free-standing (111) slab of polar orthorhombic (Pca21) Hf0.5Zr0.5O2 with 8 cation layers, polar axis along c, alternating Hf and Zr planes, 1 OH⁻ adsorbed on the positive surface and 1 H⁺ on the negative surface per 45 Å² cell
functional: r2SCAN+rVV10
remark: not checked against measurements
tensile surface stress along the 7.14 Å in-plane lattice vector (compression negative): 5.42 N/m
surface stress component perpendicular to the 7.14 Å axis (positive in tension): 2.94 N/m
absolute off-diagonal component of the surface stress tensor, with one axis along the 7.14 Å cell edge: 0.14 N/m